Calculated properties

Q: What does r²SCAN give for monoclinic Hf5TeS3 [Cm]?
A: The calculated density is 10.06 g/cm3, the mean nearest-neighbor separation is 2.648 Å, the unit-cell edge length a is 14.45 Å, the b lattice parameter is 3.482 Å, the c-axis length is 9.955 Å and the β (conventional cell) is 132.7 deg.

Task: estimate the PET-OMat-S (machine-learned potential) result for tetragonal InCo2Y2 [P4/mbm] (remark: without LO-TO splitting).
Answer: ω_max(Γ) 242 cm⁻¹